Computed values

formula; system; theory; computed direct band gap [eV]
Hg₆TeS₃Se₂; atomically thin sheet, in-plane ε_xx = ε_yy = +1.6%; PBEsol; 0.374